## SiO2(101) (α-cristobalite, 4.9 single silanols/nm²), band of the C-C stretch of CH3 bonded to C (mixed with the skeletal bend at C bonded to three C and Hf; 2 modes per cell) at the reacting site after the step O-H* + Hf(MeCp)2Me(OMe) → O-Hf(MeCp)2Me* + MeOH, 1.6 nm² cell
r2SCAN+rVV10 results
remark: not checked against measurements; the product may have lower forms
infrared intensity (per cell, field normal to the surface): 0.5 km/mol